Computed values

Crystal  Symmetry  System  Theory  Remark  Result
alpha-Al2O3  R-3c  vacancy of O next to interstitial H  r2SCAN  the atom fills the vacancy  E_b ((V(O)–H(i))^{•} from V(O)^{×} + H(i)^{•}, positive = bound) 3.62 eV
ferroelectric orthorhombic HfO2  -  Ta incorporated on the Hf sublattice neighboring Al incorporated on the Hf sublattice  PBE0  some electrons of Al_Hf–Ta_Hf(-5) may be the host's own; Al_Hf–Ta_Hf(-5) may not be converged; some electrons of Ta_Hf(-4) may be the host's own  E_b ((Al(Hf)–Ta(Hf))′′′′′ from Al(Hf)′ + Ta(Hf)′′′′, positive = bound) -0.28 eV